Simulation summary

Crystal; Case; Method; Remark; Saddle-point energy relative to the neutral dangling bond and H₂O at infinite separation [eV]
threefold-coordinated Si atom with one dangling bond and three C neighbours, near the interface between SiO₂ and the polar (0001) and (000-1) faces of 4H-SiC (model no. 3); 0.6 Å into the 4H-SiC from interface 1, the Si face, (0001), of 4H-SiC against SiO2, total charge 0, reaction: Si• + H2O → Si-OH + H; LC-ωPBE; "one path at one site in one model; the released atom ends up bonded, not free; the top is that of the reactants' approach, before the bond breaks; not checked against measurements"; 0.30